Simulation summary

Within hybrid DFT (HSE06), ordered Ti0.5Zr1.5Pd in P4mm, No. 99 is found to have a calculated band gap of 0.00 eV. Within DFT (r2SCAN), Ca4ZnSe5 in I-4m2, No. 119 is found to have an energy of formation of -1.74 eV/atom. ZnPt2Ga in I4/mmm, No. 139 was studied in hybrid DFT (HSE06) (remark: doubtful: it includes the strain energy of another functional's geometry), where its energy of formation equals -0.74 eV/atom. HfPt2S6 in C2/m, No. 12 was studied in optB88-vdW (remark: doubtful: it includes the strain energy of another functional's geometry), where its energy of formation equals -0.88 eV/atom. Within hybrid DFT (HSE06), ScPt2In in I-4m2, No. 119 is found to have a calculated band gap of 0.00 eV. ordered Ba0.25Ca0.75Ge2 in R32, No. 155 (under uniaxial strain of -4.5% in the [0001] direction, other dimensions fixed) was studied in HISS, where its energy relative to the unstrained cell equals 17.80 meV/atom and its uniaxial stress, positive in tension equals -5.429 GPa. Within MACE-MPA-0 (machine-learned potential), Zr2Ru3GeSi3 in Amm2, No. 38 is found to have a shear modulus (Hill average) of 59.97 GPa, a Young's modulus (Hill average) of 162.1 GPa, a Poisson's ratio (Hill average) of 0.351, a longitudinal speed of sound in a polycrystal of 5.890 km/s, a transverse speed of sound in a polycrystal of 2.819 km/s and an elastic Debye temperature of 376.8 K. WAs2 in C2/m, No. 12 was studied in hybrid DFT (HSE06), where its volume equals 16.7 Å³/atom. Within LDA+U, GaTaO4 in F-43m is found to have a mean electron mass of 0.56 m_e. Within MACE-MPA-0 (machine-learned potential), Ti4RhPd in P4/mmm, No. 123 is found to have a bulk modulus of 172 GPa. Within DFT-PBEsol, L10 VPt is found to have an elastic Debye temperature of 451.7 K. Rh2AuZn3 in Cmmm was studied in RPA@r2SCAN, where its energy of formation equals -0.43 eV/atom.